First-principles data

At the PBEsol on r2SCAN+rVV10 geometries level, a free film of α-PbO2-type (Pbcn) TiO2 (bare, from bulk and surface energies alone) (remark: the same calculation in r2SCAN+rVV10 missed its lab check; probably wrong, as the bulk phases come out in the wrong order) shows a thickness above which it is more stable than the rutile (P42/mnm) phase (at that phase's density) of 8.0 nm.